Calculated properties

In2B2PAs3 (space group Cm), +0.75% biaxial strain in the (010) plane
functional: HSE
theoretical band gap: 0.4 eV

Al2 Co1 Ru1 (space group P4/mmm, No. 123), with the lattice vectors of FeCoAl2
functional: HLE17
net magnetic moment: 0.0 μB/atom

Al3 Y2 (space group Cmcm, No. 63)
functional: PET-OMat-S (machine-learned potential)
bulk modulus: 58 GPa

monoclinic aluminum niobate, [010] axis strained by +1.5%, remaining dimensions unchanged
functional: r²SCAN
remark: doubtful
mean electron effective mass: 1.36 m_e

CuInSe2 (space group C2/m), P2/m order with 50% unlike pairs
functional: r²SCAN
density of states within about 0.4 eV of the Fermi level: 0.407 states/eV per atom

KNaCu2TeSe (space group P-3m1), +1.8% shear strain between [11-20] and [1-100]
functional: r²SCAN
mean distance to the nearest neighbour: 2.744 Å
shortest distance from Te to its first shell of neighbours: 2.475 Å
longest distance from Te to its first shell of neighbours: 2.480 Å

Ir2 Si2 U1 (space group I4/mmm, No. 139)
functional: HSE
theoretical band gap: 0.0 eV
measured: Ir2 Si2 U1 (CaBe2Ge2 type, P4/nmm): band gap = 0 eV (a metal, no gap)

Sc2Te2Se (space group Immm)
functional: r²SCAN
volume: 28 Å³/atom